Experimentally, undoped ZnS (phase not stated) has a band gap of 3.7 eV (0 K). According to r2SCANh, a substitutional Re impurity at the Zn site (Re_{Zn}) (site 3 of 5) in zinc sulfide [Cm, no. 8] (1 of 15 replaced) (remark: doubtful: a missing or small moment may come from starting with too little spin, or none) has a calculated widest gap near the Fermi level of 1.172 eV, a calculated gap between filled and empty levels of 0.000 eV, a net spin moment of the cell of 1 μB and a largest spin moment on one atom of 0.615 μB.